Computed values

crystal & symmetry & case & theory & remark & result \\
\hline
tetragonal Pt2Si & P4/nmm & - & HSE06 & - & density of states within about 0.2 eV of the Fermi energy 0.120 states/eV per atom \\
Hf2GaGe3 & R-3m & - & HSE06 & - & density of states within about 0.2 eV of the Fermi energy 0.515 states/eV per atom \\
orthorhombic Ba3La & Cmmm & in the unit cell of Ba3Sr & HISS & - & density of states within about 0.2 eV of the Fermi energy 1.329 states/eV per atom; average Fermi velocity 2.142 10⁵ m/s \\
monoclinic ordered Nb0.4Ta0.6 & C2/m & in the unit cell of Nb2Mo3 & PBEsol & - & density of states within about 0.2 eV of the Fermi energy 1.257 states/eV per atom \\
cubic Cr4TaTi & F-43m & - & r2SCAN & - & density of states within about 0.2 eV of the Fermi energy 0.559 states/eV per atom \\
hexagonal TiZn2 & P-62m & in the unit cell of ScZn2 & HSE06 & doubtful: the average over energy may be far from the value at the Fermi level itself, and can even change the other way & density of states within about 0.2 eV of the Fermi energy 0.215 states/eV per atom \\
rhombohedral Co3RuZr2 & R-3m & - & r2SCAN & doubtful: the cells may be in different spin or electronic states, so their differences needn't come from the stated change & density of states within about 0.2 eV of the Fermi energy 1.094 states/eV per atom \\
Nb5Ni & Cmmm & at 20 GPa & PBEsol & - & density of states within about 0.2 eV of the Fermi energy 0.895 states/eV per atom \\
L12 Au3Ni & Pm-3m & - & SCAN & doubtful & density of states within about 0.2 eV of the Fermi energy 0.717 states/eV per atom; average Fermi velocity 4.712 10⁵ m/s \\
V2W & I4/mmm & - & WC & - & density of states within about 0.2 eV of the Fermi energy 1.202 states/eV per atom; average Fermi velocity 4.127 10⁵ m/s \\
tetragonal GaNiTa & I4mm & - & HSE06 & - & density of states within about 0.2 eV of the Fermi energy 0.372 states/eV per atom; average Fermi velocity 6.560 10⁵ m/s; Hill-averaged shear modulus G_H 81.49 GPa; Hill-averaged Young's modulus 214.1 GPa; stiffness matrix element C11 282.1 GPa; stiffness matrix element C12 139.5 GPa \\
tetragonal Cu2GaRh & P4/mmm & - & BLYP & - & density of states within about 0.2 eV of the Fermi energy 0.238 states/eV per atom; average Fermi velocity 6.151 10⁵ m/s \\
tetragonal Ag4Al5Cu & P4/mmm & - & r2SCAN & - & density of states within about 0.2 eV of the Fermi energy 0.350 states/eV per atom \\
CaNi2Al & R-3m & - & WC & - & density of states within about 0.2 eV of the Fermi energy 0.609 states/eV per atom; average Fermi velocity 4.568 10⁵ m/s \\
triclinic C2CuN2Te2 & P-1 & - & PBEsol & - & density of states within about 0.2 eV of the Fermi energy 0.117 states/eV per atom \\
cubic In3Sc & Fm-3m & - & PBEsol & - & density of states within about 0.2 eV of the Fermi energy 0.779 states/eV per atom; average Fermi velocity 6.070 10⁵ m/s \\
cubic Ta & Im-3m & shear strain of +4.5% between the [110] and [001] directions & HSE12s & - & density of states within about 0.2 eV of the Fermi energy 1.140 states/eV per atom; average Fermi velocity 6.636 10⁵ m/s \\
WC-type MoP & - & (11-20) plane strained biaxially by +3%, remaining dimensions unchanged & r2SCAN & - & density of states within about 0.2 eV of the Fermi energy 0.405 states/eV per atom; average Fermi velocity 5.987 10⁵ m/s; energy relative to the unstrained structure 44.32 meV/atom; average in-plane stress (tensile positive) 15.32 GPa \\
rhombohedral CNi3 & - & - & r2SCAN & - & density of states within about 0.2 eV of the Fermi energy 0.619 states/eV per atom \\
MoAs2 & C2/m & +4.5% uniaxial strain along [001], other dimensions held & LDA & - & density of states within about 0.2 eV of the Fermi energy 0.364 states/eV per atom \\
La2InSn & P4/mmm & on the lattice of La2InGa & PBEsol & - & density of states within about 0.2 eV of the Fermi energy 1.001 states/eV per atom; average Fermi velocity 3.422 10⁵ m/s \\
orthorhombic Rh2Sc2Zn & Immm & - & WC & - & density of states within about 0.2 eV of the Fermi energy 0.543 states/eV per atom \\
ZrHf2Ru3 & P4/mmm & on the lattice of ZrTi2Ru3 & OFR2 & - & density of states within about 0.2 eV of the Fermi energy 0.235 states/eV per atom \\
trigonal NbP2Sb2Ti3 & P3m1 & +1.5% strain applied along the [0001] axis & PBEsol & - & density of states within about 0.2 eV of the Fermi energy 0.427 states/eV per atom; energy relative to the unstrained structure 1.660 meV/atom; applied uniaxial stress (σ > 0 for tension) 1.947 GPa \\